Calculated properties

| crystal | symmetry | system | functional | remark | result |
|---|---|---|---|---|---|
| amorphous SiO2 slab bearing 4.1 OH per square nanometer of surface | - | band of the Si-O stretch of OH bonded to Si (mixed with the motion of the slab's own bonds; the lower in wavenumber of 2 such; one mode per cell) at the reacting site after the step O-H* + Hf(NEtMe)4 → O-Hf(NEtMe)3* + HNEtMe, 1.5 nm² supercell | r2SCAN+rVV10 | such values missed their lab check in r2SCAN+rVV10; one small patch, and a learned potential made the glass; the product may have lower forms | wave number (harmonic) 931 cm-1; harmonic freq. (deuterated, H → D) 932 cm-1 |
| wurtzite GaN | P63mc | Ge on Ga's site next to interstitial N, charge 0, Cs symmetry, local vibrational mode: the 3rd highest of 5 | RPBE at r2SCAN's lattice | - | wave number within the harmonic approximation 835 cm-1 |
| monoclinic ZrO2 | P21/c | C on O's site next to Ti on Zr's site, charge -2, at a 4-fold site of O, C1 symmetry, local vibrational mode: the only one, mainly a stretch of Ti-C | PBEsol at r2SCAN's lattice | its lab check passed, but had no case like this; the structure may be metastable in r2SCAN | wave number within the harmonic approximation 839 cm-1 |
| otherwise H-covered Si(110) | - | band of the bend of SiH bonded to three Si (2 modes per cell) at the reacting site after the step GeH4(g) → GeH3* + H* (at two bonded surface atoms (bare Si and bare Si)), 1.3 nm² cell | r2SCAN+rVV10 | the product may have lower forms | intensity-weighted average harmonic wavenumber 631 cm-1; harmonic freq. (deuterated, H → D) 482 cm-1 |